[DFT (r2SCAN)] amorphous 3:1:2 indium-gallium-zinc oxide, O atom (bonded to 3 In and 1 Ga at 1.83 to 2.23 Å), sample 3, generated by quenching, no defect introduced (remark: such values missed their lab check; a learned potential made the glass): C_Q(¹⁷O) = 2.19 MHz, electric-field-gradient (EFG) asymmetry η = 0.79
[r²SCAN ΔSCF on r²SCAN+rVV10 geometries] bare (0001)-oriented β-Si3N4 surface, surface Si atom (bonded to 3 N, and to C of the adsorbate; 0.2 Å below the adsorbate-free surface's top heavy atom; one of 3 alike) beside reacted AlMe3 (split into Al (on N) and 3 × CH3 (on Si)), 0.67 nm⁻² coverage (remark: its lab check passed, but had no case like this; the surface is metastable, as it has a lower form; other products may be lower): E_B(Si 2p3/2) (adsorbate-free surface E_vac = 0, calibrated to one experimental line) = 107.00 eV, XPS chemical shift of Si 2p3/2 from the substrate component = 0.19 eV, initial-state contribution to the substrate-referenced silicon 2p3/2 binding-energy shift = 0.14 eV, screening component of the substrate-referenced silicon 2p3/2 binding-energy shift = 0.05 eV
[r²SCAN-D4/SMD//B3LYP-D4] the aqueous cleavage of the Si-O bond of Si(CH3)3-OSiH3 (a cluster model of a low-k organosilicate) by HF2⁻, 3 further explicit waters, etchant at 1 mol/L, associative path (remark: this method missed its lab check; the change with temperature is unreliable): per-bond log10 TST rate (rate in s⁻¹) for 1 M etchant at T = 80 °C = -1.1
[r²SCAN+rVV10] amorphous-phase Hf2Si2O5N2, reaction Si-O + HF → Si-F + H-O of one molecule with one Si-O bond, selected typical bond: 1.63 Å, target Si coordination: 1 O and 3 N, leaving O coordination: 2 Si, bond angle at that O: 132°, reported for the reaction's final state (remark: a learned potential made the glass; the molecule splits at another bond first; the attacked bond doesn't fully break): attacked-Si Bader charge = 3.18 e, partial charge (Bader) on the leaving O = -1.57 e, Bader charge on the F atom of the molecule = -0.88 e, Bader charge of the transferred hydrogen = 0.68 e